crystal  symmetry  case  theory  remark  result
IrCu2Al9  P4/mmm  Al_Cu^0 defect, cell size N_atoms = 48  DFT-LDA  -  mean density of states in a window of roughly ±0.4 eV centred on E_F 0.352 states/eV per atom
Mg3Ga  R-3m  neutral Mg vacancy (site 1 of 2), 32-atom cell, Mg-rich  DFT-LDA  doubtful: it includes the strain energy of another functional's geometry  defect formation enthalpy ΔH_f 0.49 eV
Cu2TiTe3  P2_1/m  atomically thin sheet, 2 layers thick  HSE06+D3(BJ)  -  IP 4.70 eV
(100)-oriented Pd7GaAs2 surface  I4/mmm  thickness t = 7.9 Å  TM  -  work function Φ 4.62 eV
Hf2AlSi2  Immm  -  OFR2  doubtful: it includes the strain energy of another functional's geometry  formation energy from the elements -0.64 eV atom⁻¹
UIrSi3  I4mm  -  PBEsol+SOC  doubtful  mean density of states in a window of roughly ±0.4 eV centred on E_F 1.225 states/eV per atom; maximum atom-resolved spin moment 1.424 μ_B; magnitude of the largest atomic orbital magnetic moment 1.860 μ_B
La6Rh10Pt2Ga3As9  C2  near configuration  BEEF-vdW  -  mean density of states in a window of roughly ±0.4 eV centred on E_F 0.631 states/eV per atom
SrMnRhGe2  I-4m2  -  DFT (PBEsol)  -  lowest optical phonon frequency at Γ (imaginary shown as negative) 117.5 cm^-1